According to r2SCAN+rVV10, the band of the Si-O stretch of OH bonded to Si (2 modes per cell) at the reacting site before the step Mg-O-H* + Hf(NMe2)4 → Mg-O-Hf(NMe2)3* + HNMe2 (earlier: MgCp2 binds at O-H and loses Cp as CpH, then H2O replaces the grafted group's Cp with OH, releasing CpH) on α-cristobalite SiO2(101) surface with 4.9 single silanol groups per nm² (in-plane cell area of 1.6 nm²) (remark: such values missed their lab check in r2SCAN+rVV10; other bonds also changed, which the equation doesn't show) has a harmonic vibrational frequency of the band's lowest mode of 889 cm⁻¹ and a position of the band's highest-lying mode in the harmonic approximation of 910 cm⁻¹.
At the r2SCAN+rVV10 level, the band of the antisymmetric C-H stretch of CH3 bonded to N (the lower in wavenumber of 2 such; 3 modes per cell) at the reacting site after the step N-H* + Hf(NEtMe)4 → N-Hf(NEtMe)3* + HNEtMe on Si(100)-(2×1) with coadsorbed NH2 and H (one pair per dimer, all NH2 along one edge of the dimer row) (in-plane cell area of 1.2 nm²) (remark: the product may have lower forms) shows a harmonic vibrational frequency of the band's lowest mode of 2966 cm⁻¹ and a position of the band's highest-lying mode in the harmonic approximation of 2973 cm⁻¹.